Simulation summary

bare Rh(111), surface Rh atom (bonded to 9 Rh, and to N of the adsorbate; 0.1 Å above the adsorbate-free surface's top heavy atom; one of 2 alike) beside the adsorbed product of the step SiMe3(NMe2) → SiMe3* + NMe2*, coverage 1.01 per nm² / PBEsol ΔSCF on r²SCAN+rVV10 geometries (remark: its lab check passed, but had no case like this; the product may have lower forms) / Rh 3d5/2 core-level binding energy (CLBE, Fermi-level reference, aligned to one measured peak) 307.11 eV / Rh 3d5/2 binding energy shift relative to the substrate peak -0.10 eV